Simulation summary

At the WC level, a neutral platinum vacancy in monoclinic PtSTe (space group P2$_{1}$/m, monoclinic) (periodic cell with 24 atoms) shows a DOS near E$_{F}$ (about ±0.4 eV) of 0.381 states/eV per atom. At the HSE06 level, substitutional phosphorus on the nitrogen site (site 5 of 7) in tetragonal Hf$_{3}$Zr$_{3}$TiN$_{7}$ (space group I4mm, tetragonal) (dopant: P, 7.14%) shows a DOS near E$_{F}$ (about ±0.4 eV) of 0.299 states/eV per atom. According to HSE06, a neutral tin vacancy in tetragonal Pt$_{5}$SnP (space group P4/mmm, tetragonal) (periodic cell with 28 atoms) has a DOS near E$_{F}$ (about ±0.4 eV) of 0.183 states/eV per atom. According to LDA, a neutral indium-on-scandium antisite defect in trigonal Sc$_{3}$FeIn$_{3}$Ge$_{2}$ (space group P31m, trigonal) (periodic cell with 27 atoms) has a DOS near E$_{F}$ (about ±0.4 eV) of 0.544 states/eV per atom.